Calculated properties

formula & method & specific resistance [fΩ m²] \\
\hline
Σ13(320) grain boundary in molybdenum with carbon replacing the host atom at the expanded site and sulfur replacing that at the compressed site & LDA (SIESTA, on a learned potential's structure, basis: double-ζ polarised, mesh ang: 30, reach ang: 12, transmission mesh ang: 130) & 0.98 \\
Σ27(552) GB in Mo & LDA (CP2K, unrelaxed, basis: double-ζ polarised, grid ry: 600, mesh ang: 28, reach ang: 12, transmission mesh ang: 130) & 0.696 \\